Computed values

Formula  Symmetry  Method  Np atomic magnetic moment μ(Np) [μB]
Rb<sub>3</sub>YNp<sub>2</sub>S<sub>6</sub>  C2/m  r²SCAN+rVV10  3.64